Computed values

We ran rev-vdW-DF2 on the reaction RhCp(CO)2* → RhCp(CO)* + CO* on Rh(111) precovered with 5.7 CO per nm² (1.57 nm² surface supercell) (remark: this method missed its lab check on clean surfaces' barriers) and found that its activation energy (E<sub>a</sub>) relative to the adsorbed reactant state is 0.02 eV and its saddle-point energy with respect to the gaseous reactant is -3.37 eV.
When the surface reaction CHCHCO_ads → CHCHC_ads + O_ads on single-crystal Ir(100) is calculated with optB88-vdW//rev-vdW-DF2 (remark: the same calculation in rev-vdW-DF2 missed its lab check), the activation energy (E<sub>a</sub>) relative to the adsorbed reactant state is 0.87 eV.
When the reaction Mo((CH3)3CN)2(N(CH3)2)2* → Mo((CH3)3CN)2(N(CH3)2)* + N(CH3)2* on Mo(321) precovered with 1.8 (CH3)3CN per nm² (1.67 nm² surface supercell) is calculated with optB88-vdW//rev-vdW-DF2 (remark: the same calculation in rev-vdW-DF2 missed its lab check on clean surfaces' barriers; it may split as it lands), the activation energy (E<sub>a</sub>) relative to the adsorbed reactant state is 0.54 eV.
We ran r2SCAN+rVV10//rev-vdW-DF2 on cleavage of Si<sub>2</sub>H<sub>6</sub>* into SiH<sub>3</sub>SiH<sub>2</sub>* + H* on a TaSi<sub>2</sub>(10-12) slab terminated by Si and pre-covered by 7.9 CH<sub>3</sub> per nm² (1.53 nm² surface supercell) (remark: the same calculation in rev-vdW-DF2 missed its lab check on clean surfaces' barriers; the surface itself rearranges; an adsorbed state may be short-lived; it may split as it lands; the layer has a lower arrangement that the search missed; the layer rearranges into a higher form than its reference, and a lower one may exist; the barrier may be too low, as DFT didn't follow the whole path) and found that its activation energy (E<sub>a</sub>) relative to the adsorbed reactant state is 0.12 eV.
When *BHN(C(CH<sub>3</sub>)(NCH<sub>3</sub>))(CH<sub>3</sub>) → *Me-amd + *BH over Ru(10-11) (Me-amd: N,N'-dimethylacetamidinate) is calculated with rev-vdW-DF2 (remark: this method missed its lab check), the activation energy (E<sub>a</sub>) relative to the adsorbed reactant state is 1.07 eV.
When the Si<sub>2</sub>Cl<sub>6</sub>* → SiCl<sub>2</sub>SiCl<sub>3</sub>* + Cl* step on Si-terminated t-MoSi<sub>2</sub>(112) at a N(CH<sub>3</sub>)<sub>2</sub> precoverage of 3.2 nm⁻² (1.24 nm² surface supercell) is calculated with rev-vdW-DF2 (remark: this method missed its lab check on clean surfaces' barriers; the barrier may be too low, as DFT didn't follow the whole path), the activation energy (E<sub>a</sub>) relative to the adsorbed reactant state is 0.87 eV and the saddle-point energy with respect to the gaseous reactant is 0.29 eV.
We ran optB88-vdW//rev-vdW-DF2 on the reaction AlClF2* → AlClF* + F* on Al-terminated NiAl(100) (remark: the same calculation in rev-vdW-DF2 missed its lab check) and found that its activation energy (E<sub>a</sub>) relative to the adsorbed reactant state is 0.41 eV and its saddle-point energy with respect to the gaseous reactant is -2.39 eV.
When the elementary step SiH<sub>2</sub>Cl<sub>2</sub>* → SiH<sub>2</sub>Cl* + Cl* on the Si termination of tetragonal WSi<sub>2</sub>(112) at 12.9 nm⁻² O precoverage (1.24 nm² surface supercell) is calculated with RPBE//rev-vdW-DF2 (remark: the surface itself rearranges; the barrier may be too high, as the path starts above the reactants' lowest state; the layer rearranges into a higher form than its reference, and a lower one may exist; may include a further rebuilding of the surface; the reactant is unbound in this method, so this means little), the activation energy (E<sub>a</sub>) relative to the adsorbed reactant state is 2.79 eV.
When dissociation of adsorbed Al(CH<sub>3</sub>)<sub>2</sub>Cl into adsorbed Al(CH<sub>3</sub>)Cl and CH<sub>3</sub> on the (101) surface of θ-CuAl<sub>2</sub>, Al/Cu-terminated is calculated with RPBE//rev-vdW-DF2, the activation energy (E<sub>a</sub>) relative to the adsorbed reactant state is 0.49 eV and the saddle-point energy with respect to the gaseous reactant is 0.02 eV.
When the reaction Zr(cyclo[C(CH3)CHCCHCH])(CH3O)(MeCp)(CH3)* → Zr(CH3O)(MeCp)(CH3)* + cyclo[C(CH3)CHCCHCH]* on Al-terminated D023-ZrAl3(110) is calculated with rev-vdW-DF2 (remark: this method missed its lab check), the activation energy (E<sub>a</sub>) relative to the adsorbed reactant state is 0.45 eV.
We ran RPBE//rev-vdW-DF2 on the reaction Ni(CH2CHCH2)(Cp)* → Ni(CH2CHCH)(Cp)* + H* on Ni/Si-terminated NiSi(111) precovered with 1.9 (Cp) per nm² (1.54 nm² cell) and found that its activation energy (E<sub>a</sub>) relative to the adsorbed reactant state is 0.92 eV and its saddle-point energy with respect to the gaseous reactant is 0.70 eV.
When the reaction CoCp(CO)2* → Co(cyclo[CCHCHCHCH])(CO)2* + H* on Si-terminated CoSi2(111) precovered with 5.4 CH3 per nm² (1.49 nm² cell) is calculated with rev-vdW-DF2 (remark: this method missed its lab check on clean surfaces' barriers; the surface itself rearranges), the activation energy (E<sub>a</sub>) relative to the adsorbed reactant state is 0.94 eV and the saddle-point energy with respect to the gaseous reactant is -0.26 eV.
We ran rev-vdW-DF2 on the reaction Zn(Me-amd)* → Zn* + Me-amd* on Co(0001) (Me-amd: N,N'-dimethylacetamidinate) (remark: this method missed its lab check; the saddle has no imaginary mode on a rigid slab) and found that its activation energy (E<sub>a</sub>) relative to the adsorbed reactant state is 0.01 eV.
When the surface reaction BHF<sub>2</sub>_ads → BHF_ads + F_ads on single-crystal Pt(111) is calculated with rev-vdW-DF2 (remark: this method missed its lab check; only an estimate, as no saddle converged; further bonds break past the saddle; the top lies below the separated reactants or products), the activation energy (E<sub>a</sub>) relative to the adsorbed reactant state is 0.63 eV and the saddle-point energy with respect to the gaseous reactant is 0.53 eV.
When the reaction cyclo[CH(SiI3)CHCHCHCH]* → cyclo[CH(SiI2)CHCHCHCH]* + I* on Si-terminated Mo5Si3(110) is calculated with rev-vdW-DF2 (remark: this method missed its lab check; an earlier saddle may be higher), the activation energy (E<sub>a</sub>) relative to the adsorbed reactant state is 0.42 eV and the saddle-point energy with respect to the gaseous reactant is -1.45 eV.
When the reaction N2* → 2 N* on Al/Ru-terminated RuAl(110) is calculated with rev-vdW-DF2 (remark: this method missed its lab check), the activation energy (E<sub>a</sub>) relative to the adsorbed reactant state is 1.87 eV and the saddle-point energy with respect to the gaseous reactant is 0.94 eV.
When Al(acac)(CH<sub>3</sub>)<sub>2</sub> → Al(CH<sub>3</sub>)<sub>2</sub> + acac, all adsorbed on Ni(111) (acac: acetylacetonate) is calculated with r2SCAN+rVV10//rev-vdW-DF2 (remark: the same calculation in rev-vdW-DF2 missed its lab check; a pose with a barely broken bond is lower; DFT didn't follow the whole path; the top lies below the separated reactants or products), the activation energy (E<sub>a</sub>) relative to the adsorbed reactant state is 0.77 eV.
We ran rev-vdW-DF2 on SiBrI<sub>2</sub>* → SiBrI* + I* on the Sc/Si-terminated ScSi(010) surface (lattice constants c < a < b) (remark: this method missed its lab check; further bonds break past the saddle) and found that its activation energy (E<sub>a</sub>) relative to the adsorbed reactant state is 0.03 eV.
We ran optB88-vdW//rev-vdW-DF2 on C<sub>2</sub>H<sub>5</sub>* → CH<sub>3</sub>* + CH<sub>2</sub>* on the Si-terminated HfSi(210) surface (b < c < a) (remark: the same calculation in rev-vdW-DF2 missed its lab check) and found that its activation energy (E<sub>a</sub>) relative to the adsorbed reactant state is 1.34 eV.
When the reaction C2* → 2 C* on Al/Cu-terminated η2-CuAl(001) (axes b < c < a) is calculated with RPBE//rev-vdW-DF2 (remark: the surface itself rearranges), the activation energy (E<sub>a</sub>) relative to the adsorbed reactant state is 2.62 eV.
When the IrCl(CO)<sub>3</sub>* → IrCl(CO)<sub>2</sub>* + CO* step on a mixed Al/Ir-terminated IrAl(110) slab carrying 5.9 co-adsorbed Cl per nm² (1.02 nm² surface supercell) is calculated with optB88-vdW//rev-vdW-DF2 (remark: the same calculation in rev-vdW-DF2 missed its lab check on clean surfaces' barriers; the layer rearranges into a higher form than its reference, and a lower one may exist; an adsorbed state may be short-lived; the surface itself rearranges; further bonds break past the saddle), the activation energy (E<sub>a</sub>) relative to the adsorbed reactant state is 0.40 eV.
When the reaction HI* → H* + I* on Si-terminated PtSi(011) (axes b < a < c) precovered with 6.3 I per nm² (1.58 nm² surface supercell) is calculated with rev-vdW-DF2 (remark: this method missed its lab check on clean surfaces' barriers; the surface itself rearranges), the activation energy (E<sub>a</sub>) relative to the adsorbed reactant state is 0.80 eV, the E<sub>a</sub>,rev (from separately adsorbed products) is 0.78 eV and the saddle-point energy with respect to the gaseous reactant is 0.55 eV.
We ran RPBE//rev-vdW-DF2 on Hf(NH<sub>2</sub>)F<sub>4</sub>(ads) → HfF<sub>4</sub>(ads) + NH<sub>2</sub>(ads) on mixed-terminated (Hf/N) HfN(100) and found that its activation energy (E<sub>a</sub>) relative to the adsorbed reactant state is 1.38 eV.
We ran rev-vdW-DF2 on Ta(CH<sub>3</sub>)<sub>2</sub>(NH<sub>2</sub>)Cl<sub>2</sub>* dissociation to Ta(CH<sub>3</sub>)<sub>2</sub>(NH)Cl<sub>2</sub>* + H* over ε-TaN(10-11) with N termination (remark: this method missed its lab check; a bond is so stretched that an adsorbate may be little more than its pieces; the barrier may be far too high, as the path may not begin at the reactant's lowest pose) and found that its activation energy (E<sub>a</sub>) relative to the adsorbed reactant state is 1.40 eV.